- gas-phase adduct of Ga(NH2)F2 with NH3 preceding protonolysis to Ga(NH2)2F and HF, total electron spin 0: ωB97M-V//ωB97X-D3(BJ) (remark: not checked against measurements) H_rel (298 K, separated reactants as zero) -118.6 kJ mol⁻¹